DFT results

## HfAg4Zn5(110) [P4/mmm], d_slab = 4.3 Å
DFT (PBEsol) results
remark: doubtful
density of states within about 0.2 eV of the Fermi level: 0.448 states/eV per atom

## Ir3Zn7(100) [C2/m], d_slab = 13.3 Å
r2SCAN meta-GGA results
mean distance to the nearest neighbour: 2.556 Å
distance between the film's outermost nuclei: 12.19 Å
shortest distance between two atoms: 2.443 Å

## β-silver gallium oxide(100), d_slab = 13.6 Å
DFT-LDA results
electron affinity: 5.66 eV

## Y3Ni2AuIn3(10-10) [P-62m], d_slab = 19.5 Å
vdW-DF2 results
calculated band gap: 0.00 eV

## MgNiIn(100) [Pnma], d_slab = 17.0 Å
DFT (PBEsol) results
surface energy: 1.20 J/m²

## Hf6AuAs2 [P-62m]
HSE06 hybrid DFT results
calculated band gap: 0.00 eV

## Fr2TaCl6 [Fm-3m], (111) surface, 12.0 Å film
r2SCAN meta-GGA results
work function: 3.12 eV

## AuCu2Zn [Pmmm], Ga substituting for Cu, 1 in 16
r2SCAN meta-GGA results
density of states within about 0.4 eV of the Fermi level: 0.272 states/eV per atom

## Pd4Au5, slab cut parallel to the (100) plane, ~8 Å slab cut parallel to the {110} planes of the cubic parent structure
r2SCAN meta-GGA results
work function: 4.98 eV

## PbS2 (lead(IV) sulfide) [Pnnm], (010) surface, d_slab = 10.5 Å
HISS results
calculated smallest direct gap: 1.703 eV

## MgCd2Y3PtCu2 [Amm2]
MS-B86bl results
formation energy: -0.48 eV per atom

## Sc5SnSe4 [I4/m]
HSE12 results
calculated band gap: 0.00 eV